First-principles data

| Crystal | Symmetry | System | Functional | Remark | Result |
|---|---|---|---|---|---|
| cubic In$_{4}$AsN$_{3}$ | Pm$\bar{3}$m | - | DFT-PBE | doubtful | density of states within about 0.4 eV of the Fermi level 0.231 states/eV per atom |
| orthorhombic NbMnP(0 1 0) surface | Pnma | t$_{film}$ = 7.1 Å | RPBE | - | computed band gap 0.00 eV |
| Cd4S3Se | P3m1 | neutral S vacancy (site 3 of 3), 32-atom cell, from the pure elements | DFT-PBE | doubtful: it includes the strain energy of another functional's geometry | formation energy 2.35 eV |
| monoclinic Ga$_{2}$AsN(0 1 0) surface | Cm | t$_{film}$ = 5.3 Å | DFT-PBEsol | - | electron affinity 4.21 eV |
| trigonal InGaAlP$_{3}$ | P3m1 | - | PET-OMat-S (machine-learned potential) | - | volume 22.6 Å³/atom |
| TiGe2 | Immm | (010) surface, 3.5 Å film | PET-OMat-S (machine-learned potential) | - | surface energy 1.03 J/m2 |
| trigonal ordered In$_{0.5}$Al$_{0.5}$P(11$\bar{2}$0) surface | P3m1 | t$_{film}$ = 8.0 Å | DFT-PBEsol | - | ionization potential 5.61 eV |
| CuAu-ordered InGaSb2 | P-4m2 | - | PBE+D3(BJ) | - | volume 32.4 Å³/atom |
| trigonal ordered SnS$_{1.5}$Se$_{0.5}$ | P3m1 | point defect P$_{S}$ (site 3 of 3), sublattice concentration 1/12 | PBE+D3(BJ) | doubtful: the moment doesn't fit the electron count, so bands are partly filled on this k-mesh | net spin moment of the cell 0.561 μB; largest spin moment on one atom 0.127 μB |
| 1T-PtSe$_{2}$ | P$\bar{3}$m1 | point defect P$_{Se}$, sublattice concentration 1/18 | PET-OMAD-S (machine-learned potential) | doubtful: it includes the strain energy of another functional's geometry | substitution energy 0.24 eV |
| trigonal Si$_{3}$Ge$_{2}$Sn | P3m1 | - | revTPSS | doubtful: it includes the strain energy of another functional's geometry | formation energy 0.10 eV/atom |
| orthorhombic ZrNiGe$_{2}$(1 0 0) surface | Pmn2$_{1}$ | t$_{film}$ = 3.9 Å | DFT-PBEsol | doubtful: it includes the strain energy of another functional's geometry | surface energy 1.39 J/m2 |
| tetragonal YInN$_{2}$(1 1 0) surface | P4/mmm | t$_{film}$ = 4.8 Å | vdW-DF-cx | doubtful: it includes the strain energy of another functional's geometry | surface energy 1.15 J/m2 |
| monoclinic HfSn$_{3}$O$_{8}$ | P2/m | point defect V$_{O}^{0}$ (site 4 of 4), 24-atom supercell, referenced to the pure elements | DFT-PBE | - | formation energy 4.21 eV |
| NiGe | - | (100)-cut slab, roughly 8 Å in thickness, outermost Ge sites occupied by Si | DFT (r2SCAN) | - | work function 4.86 eV |
| CoPd | Pmmn | (100) surface, 7.9 Å film | DFT (LDA) | doubtful: it includes the strain energy of another functional's geometry | surface energy 2.57 J/m2 |